Computed values

## B2 YAu (space group Pm-3m)
r²SCAN results
K0: 94 GPa